clean Cu(100), ordered monolayer of the amine C6H7N (R-NH2 → RNH2*, R = phenyl), areal density 3.94 nm⁻², 2-molecule supercell
functional: r²SCAN+rVV10 on rev-vdW-DF2 geometries
remark: this kind of calculation missed its lab check; such changes were mostly too negative; not every molecule is bonded to the surface
change in work function after coating (Δφ): -1.20 eV

free-standing (111) slab of polar orthorhombic (Pca21) ZrO2 with 6 cation layers, P ∥ c, 1×2 supercell of area 92 Å², 2 OH⁻/H⁺ adsorbate pairs on the +/− polar faces, 2 Al on Zr sites plus 1 V_O, dopants in the first cation layer at the + face
functional: LDA on r²SCAN+rVV10 geometries
remark: not checked against measurements; includes a lasting rearrangement of the host; sensitive to the arrangement of H
dopant-induced shift in the vacuum-level step ΔE_vac (P+ surface minus P− surface): 0.07 eV

Si2 Ti1 in Cmcm, (001) cleavage, C49, lattice axes ordered a < c < b, fracture plane in a 1.78 Å gap between atomic planes, Ti and Si in the outer layer of each face
functional: r²SCAN+rVV10 on r²SCAN geometries
remark: not checked against measurements
relaxed work of separation W_sep in the 1×1 surface cell (both surfaces combined): 3.74 J/m²
unrelaxed cleavage energy (total for both faces): 4.02 J/m²
σ_max of the rigid traction–separation curve (estimated at the r²SCAN peak position): 36.2 GPa

H_i in the interfacial region of Al2O3 on Ge(001), 6.8 Å into the Ge from interface 2, the lower (001) face of Ge against Al2O3, bonded to 2 Ge at charge +1, bonded to 1 Ge at charge -1, Fermi level at the VBM of Ge, against H2 molecules
functional: r2SCAN
remark: one site in one model; not checked against measurements
ΔEf, charge state +1: 1.36 eV
ΔEf, charge state -1: 1.70 eV

otherwise clean Ge(001)-2×1, reaction AsH* → As* + H* (decomposition of an adsorbed fragment; the group's H moves to a surface Ge atom that is two bonds from its site) bridging the two atoms of one dimer (Ge and Ge), 2.56 nm² cell
functional: rev-vdW-DF2//r²SCAN+rVV10
remark: not checked against measurements
reaction energy (negative = exothermic): 0.49 eV

*CHCHCHCHC → *CCHCHCHC + *H over Pt(111)
functional: harmonic transition-state theory on RPBE//rev-vdW-DF2
log10(kf/s⁻¹) at 200 °C: 8.7
log10(kf/s⁻¹) at 300 °C: 9.6
log10(kf/s⁻¹) at 400 °C: 10.2
log₁₀(k_−1/s⁻¹), reverse step, per site with θ = 1 for each reacting adsorbate, T = 300 °C: 4.0

amorphous In-Ga mixed oxide with a molar In-to-Ga ratio of 1:5, Ga atom (bonded to 4 O; to 5 O without the defect; 2.01 Å from the defect) at an O vacancy (charge +2; the missing O was bonded to 1 In and 2 Ga; nearest metals In at 1.9 Å, Ga at 2.0 Å, Ga at 2.6 Å, Ga at 2.7 Å and In at 3.3 Å)
functional: r2SCAN
remark: not checked against measurements; a learned potential made the glass; includes a lasting rearrangement of the glass; without the cell's charged background, about 0.2 eV higher per unit of positive charge; with the core hole its sign may differ
initial-state ΔBE(Ga 1s) vs. the Ga mean in the defect-free film: 0.09 eV
initial-state Ga 1s core-level binding energy shift relative to the same atom in the defect-free structure: 0.38 eV

FeF3(01-12) at its fivefold site, reaction Fe(CH3)* + F* + CH4(g) → Fe(CH3)2* + HF(g) at a top Fe atom (originally bonded to 5 F), 1.33 nm² cell
functional: RPBE//r²SCAN+rVV10
remark: not checked against measurements; a state may be metastable; its electronic state is in doubt
reaction energy for uptake of the ligand: 2.13 eV

exchange reaction PtF6(g) + Al(CH3)2Cl(g) → PtClF5(g) + Al(CH3)2F(g)
functional: ωB97X-D3(BJ)
Pt-Cl distance (new bond, first product): 2.23 Å
MBO of the newly formed Pt–Cl bond in product 1: 0.96
charge on Pt in the first product from Hirshfeld population analysis: 0.91 e
length of the newly formed Al–F bond in the second product: 1.67 Å
Mayer bond order of the new Al-F bond in the second product: 1.06
Hirshfeld charge of the aluminum atom in the second product: 0.65 e

clean Co(0001), Ga atom (in C2H6Ga; bonded to 2 C, and to 3 Co of the surface) of the adsorbed product of the step GaMe3 → GaMe2* + Me*, coverage = 1.19/nm2
functional: r²SCAN+rVV10
remark: the product may have lower forms
interatomic distance between bonded Ga and C atoms: 1.98 Å
shortest Ga–Co bond length to the surface: 2.48 Å
longest Ga–Co bond length to the surface: 2.79 Å
vertical distance above the highest heavy atom of the adsorbate-free surface: 2.1 Å

SiO2-covered Si(001) (model #3), O atom (bonded to 2 Si at 1.62 to 1.63 Å with an angle of 137°; 3.5 Å from the defect's centre; 3.0 Å into the amorphous SiO2 from the interface) at a Si dangling bond (backed by three Si, a centre of the Pb family) with added NH2 (charge 0; 0.1 Å into the amorphous SiO2 from the interface) in a stack
functional: r²SCAN ΔSCF on HSE06 geometries
remark: atoms' shifts narrowly missed their lab check; one small model of the interface
O 1s binding energy shift with respect to the same atom without the defect: 0.08 eV

bilayer of HfSSe (S-Hf-Se from the bottom) in AbC AcB stacking, stacking listed bottom to top, anions in uppercase
functional: r²SCAN+rVV10
vertical separation between the closest atomic planes of neighboring layers: 3.155 Å
interlayer shear frequency ωS in the rigid-layer model: 12.0 cm^-1
ω_LBM (rigid layers): 27.7 cm^-1

Al2 Cu1 in I4/mcm, random substitution of aluminum by tin, 11.9 defects per 100 lattice sites, i.e. 18% of the Al sublattice
functional: PBEsol
typical nearest-neighbor distance d(Sn–Sn): 3.19 Å
typical shortest Sn–Cu distance for each Sn atom: 2.65 Å
typical shortest Sn–Al distance for each Sn atom: 2.81 Å
typical nearest-neighbor distance d(Cu–Cu): 2.46 Å
typical shortest Cu–Al distance for each Cu atom: 2.53 Å
typical nearest-neighbor distance d(Al–Al): 2.75 Å

Ru at the coincidence boundary between Rh (111) and Ti (0001), 1.00 nm² of interface per solute atom, supercell with 16:13 surface cells, rotation angle 13.9°, in-plane strains in Ti of 1.6% and 1.6%
functional: RPBE
remark: not checked against measurements; an idealized interface, with no sites tried inside the Ti; a lower structure may exist
lowest segregation energy, referenced to a substitutional site in bulk Rh (negative values favour segregation): 0.11 eV

gaseous ZrF2(NH2), name: amidodifluorozirconium
functional: G0W0@ωB97X-D3(BJ)//ωB97X-D3(BJ)
remark: not checked against measurements
electron binding energy of occupied level 13, numbered downward from the highest with degenerate levels taken together: 38.1 eV
electron binding energy of occupied level 14, numbered downward from the highest with degenerate levels taken together: 38.1 eV
electron binding energy of occupied level 15, numbered downward from the highest with degenerate levels taken together: 39.2 eV

CH3C(CH3)NC(CH3)NCH(CH2)CH2 on the Al-terminated (100) surface of NiAl
functional: optB88-vdW//rev-vdW-DF2
remark: the same calculation in rev-vdW-DF2 missed its lab check
formation energy E_f with respect to gaseous CH4, NH3 and H2: 3.96 eV